First-principles data

| crystal | symmetry | system | theory | calculated E_g^dir [eV] |
|---|---|---|---|---|
| Li2CdTe2 | P21/m | under 0.5 GPa pressure | HSE06 | 1.358 |